First-principles data

DFT (PBEsol) gives Ta3VC2N2 (P3m1) a density of 12.86 g/cm^3, a mean nearest-neighbour (NN) spacing of 2.182 Å, a lattice constant a of 2.933 Å, a c of 11.19 Å and an average of the 6 shortest interatomic distances from the Ta site of 2.219 Å.
DFT (PBEsol) predicts that CsKPtF6 (F-43m) has a density of 4.827 g/cm^3, a mean nearest-neighbour (NN) spacing of 2.198 Å, a lattice constant a of 8.715 Å and an average of the 6 shortest interatomic distances from the Pt site of 1.943 Å.
DFT (PBEsol) predicts that Cs2LiInBr6 (P4/mmm) has a density of 4.384 g/cm^3, a mean nearest-neighbour (NN) spacing of 2.855 Å, a lattice constant a of 5.455 Å, a c of 11.04 Å and an average of the 2 shortest interatomic distances from the Br site of 2.738 Å.
r2SCAN meta-GGA predicts that Sn4GePb7 (Cm) has a density of 7.270 g/cm^3, a mean nearest-neighbour (NN) spacing of 2.864 Å, a lattice constant a of 20.76 Å, a lattice parameter b of 4.738 Å, a c of 9.535 Å and a β (conventional cell) of 103.3 °.
DFT (PBEsol) gives CoNi3Cu2Sn6 (P-3m1) a density of 8.671 g/cm^3, a mean nearest-neighbour (NN) spacing of 2.540 Å, a lattice constant a of 3.978 Å, a c of 15.01 Å and an average of the 8 shortest interatomic distances from the Ni site of 2.573 Å.
DFT (PBE) gives Zn2Ta2O7 (C2/m) a density of 6.543 g/cm^3, a mean nearest-neighbour (NN) spacing of 1.894 Å, a lattice parameter b of 8.653 Å, a c of 5.393 Å, a β (conventional cell) of 104.3 ° and an average of the 4 shortest interatomic distances from the Ta site of 1.890 Å.
DFT (PBE) gives La2YTaO7 (Cmmm) a density of 6.653 g/cm^3, a mean nearest-neighbour (NN) spacing of 2.163 Å, a lattice constant a of 7.576 Å, a lattice parameter b of 11.07 Å, a c of 3.928 Å and an average of the 8 shortest interatomic distances from the Y site of 2.532 Å.
DFT (PBEsol) predicts that 6H-SiC (P63mc) (started as P63mc) has a density of 3.223 g/cm^3, a mean nearest-neighbour (NN) spacing of 1.885 Å, a lattice constant a of 3.078 Å, a c of 15.10 Å and a min. NN distance for Si of 1.884 Å. Measurements on it find a density of 3.21 g/cm³ (6H) and a = 3.07 Å (6H, 300 K).
DFT (PBE) gives FeCoB2 (Amm2) a density of 7.146 g/cm^3, a mean nearest-neighbour (NN) spacing of 1.969 Å, a lattice constant a of 3.005 Å, a lattice parameter b of 2.882 Å, a c of 7.321 Å and an average of the 7 shortest interatomic distances from the Co site of 2.126 Å.
DFT (PBE) gives Mo6AlGa (Pm-3) a density of 9.128 g/cm^3, a mean nearest-neighbour (NN) spacing of 2.553 Å, a lattice constant a of 4.964 Å and an average of the 12 shortest interatomic distances from the Ga site of 2.776 Å.
r2SCAN meta-GGA predicts that Y3Ag2HgMg3 (Amm2) has a density of 5.901 g/cm^3, a mean nearest-neighbour (NN) spacing of 2.919 Å, a lattice constant a of 4.740 Å, a lattice parameter b of 12.20 Å, a c of 7.359 Å and an average of the 8 shortest interatomic distances from the Hg site of 3.065 Å.
PBE+D3(BJ) gives FeNbAs2Cl2 (P-6m2) (spins alternating (0001) planes) a density of 5.725 g/cm^3 and a mean nearest-neighbour (NN) spacing of 2.462 Å.
DFT (PBE) predicts that Li4AgCl5 (Immm) has a density of 2.831 g/cm^3, a mean nearest-neighbour (NN) spacing of 2.562 Å, a lattice constant a of 3.699 Å, a lattice parameter b of 5.277 Å, a c of 18.81 Å and an average of the 6 shortest interatomic distances from the Li site of 2.613 Å.
r²SCAN+D3(BJ) predicts that CuTe (P6_3/mmc) has a density of 7.920 g/cm^3, a mean nearest-neighbour (NN) spacing of 2.705 Å, a lattice constant a of 4.172 Å, a c of 5.316 Å and a min. NN distance for Cu of 2.658 Å. When CuTe (orthorhombic, Pmmn) is measured, the density is 7.09 g/cm³ (298 K).
DFT (PBEsol) predicts that W2Ni (I4/mmm) has a density of 16.68 g/cm^3, a mean nearest-neighbour (NN) spacing of 2.642 Å, a lattice constant a of 3.194 Å, a c of 8.318 Å and an average of the 8 shortest interatomic distances from the Ni site of 2.642 Å.
DFT (PBE) predicts that CoCu (C2/m) has a density of 8.876 g/cm^3, a mean nearest-neighbour (NN) spacing of 2.461 Å, a lattice constant a of 11.11 Å, a lattice parameter b of 2.523 Å, a c of 8.401 Å and a β (conventional cell) of 128.9 °.
DFT (PBEsol) gives Hf3GeO8 (Cm) a density of 7.836 g/cm^3, a mean nearest-neighbour (NN) spacing of 1.971 Å, a lattice constant a of 10.99 Å, a lattice parameter b of 3.916 Å, a c of 7.759 Å and a β (conventional cell) of 110.8 °.
DFT (PBE) gives ScAl2BN4 (Pm) a density of 3.303 g/cm^3, a mean nearest-neighbour (NN) spacing of 1.763 Å, a lattice constant a of 4.909 Å, a lattice parameter b of 3.140 Å, a c of 5.407 Å and a β (conventional cell) of 90.19 °.
r2SCAN meta-GGA gives Ag3Al4 (Amm2) a density of 6.101 g/cm^3, a mean nearest-neighbour (NN) spacing of 2.695 Å, a lattice constant a of 2.984 Å, a lattice parameter b of 4.422 Å, a c of 17.80 Å and an Al-site bond distance averaged over the first neighbor shell of 2.888 Å.
rVV10 predicts that WRe3S2Se6 (P3m1) has a density of 8.747 g/cm^3, a mean nearest-neighbour (NN) spacing of 2.519 Å, a lattice constant a of 3.298 Å, a c of 25.81 Å and an average of the 6 shortest interatomic distances from the Re site of 2.542 Å.
r2SCAN meta-GGA gives Na4MoWO8 (F-43m) (+2.4% uniaxial strain along [110]) a density of 4.400 g/cm^3, a mean nearest-neighbour (NN) spacing of 1.950 Å, a minimum first-shell distance around Mo of 1.778 Å, a longest Mo bond length in the first coordination shell of 1.778 Å and a mean transverse normal strain of -0.630 %.
DFT-LDA gives Cr2Nb3N5 (P-6m2) a density of 7.958 g/cm^3, a mean nearest-neighbour (NN) spacing of 2.113 Å, a lattice constant a of 2.837 Å, a c of 13.55 Å and an average of the 6 shortest interatomic distances from the Cr site of 2.053 Å.
r2SCAN meta-GGA predicts that SrWO3 (Pm-3m) has a density of 8.348 g/cm^3, a mean nearest-neighbour (NN) spacing of 2.161 Å, a lattice constant a of 3.991 Å and an average of the 12 shortest interatomic distances from the Sr site of 2.822 Å.
DFT-LDA gives TiSiO4 (Cmmm) a density of 4.340 g/cm^3, a mean nearest-neighbour (NN) spacing of 1.813 Å, a lattice constant a of 6.194 Å, a lattice parameter b of 6.242 Å, a c of 2.770 Å and an average of the 6 shortest interatomic distances from the Ti site of 1.926 Å.
DFT (PBEsol) predicts that InGa3N4 (P-4m2) has a density of 6.407 g/cm^3, a mean nearest-neighbour (NN) spacing of 1.979 Å, a lattice constant a of 3.256 Å, a c of 9.291 Å and an average of the 4 shortest interatomic distances from the N site of 2.002 Å.
DFT (PBE) gives CSiO4 (I-4) a density of 2.659 g/cm^3, a mean nearest-neighbour (NN) spacing of 1.436 Å, a lattice constant a of 4.435 Å, a c of 6.609 Å and an average of the 4 shortest interatomic distances from the C site of 1.395 Å.
PBE+D3(BJ) predicts that ScB3N4 (Imm2) has a density of 2.670 g/cm^3, a mean nearest-neighbour (NN) spacing of 1.523 Å, a lattice constant a of 2.660 Å, a lattice parameter b of 12.29 Å, a c of 5.076 Å and an average of the 3 shortest interatomic distances from the Sc site of 1.842 Å.
DFT (PBEsol) gives Ag2BiPS4 (C2/m) a density of 6.381 g/cm^3, a mean nearest-neighbour (NN) spacing of 2.597 Å, a lattice constant a of 12.27 Å, a lattice parameter b of 3.780 Å, a c of 6.663 Å and a β (conventional cell) of 100.4 °.
r2SCAN meta-GGA predicts that Sc2InAl2N5 (C2/c) has a density of 5.194 g/cm^3, a mean nearest-neighbour (NN) spacing of 2.097 Å, a lattice constant a of 5.327 Å, a lattice parameter b of 15.62 Å, a c of 5.330 Å and a β (conventional cell) of 108.6 °.
DFT (PBE) predicts that WC-type NbN has a density of 8.111 g/cm^3, a mean nearest-neighbour (NN) spacing of 2.236 Å, a lattice constant a of 2.961 Å, a c of 2.883 Å and an average of the 6 shortest interatomic distances from the Nb site of 2.236 Å. When it is measured, a = 2.95 Å (WC type, Nb-rich limit of homogeneity range). When NbN (cubic, Fm-3m) is measured, the density is 8.36 g/cm³ (theoretical (X-ray) density).
DFT (PBE) predicts that Li4CuInSn2 (R-3m) has a density of 5.156 g/cm^3, a mean nearest-neighbour (NN) spacing of 2.759 Å, a lattice constant a of 4.650 Å, a c of 22.89 Å and an average of the 8 shortest interatomic distances from the Cu site of 2.817 Å.
DFT (PBEsol) gives Ge2HfZrO6 (P4/mmm) a density of 6.266 g/cm^3, a mean nearest-neighbour (NN) spacing of 2.206 Å, a lattice constant a of 4.076 Å, a c of 8.152 Å and an average of the 12 shortest interatomic distances from the Ge site of 2.882 Å.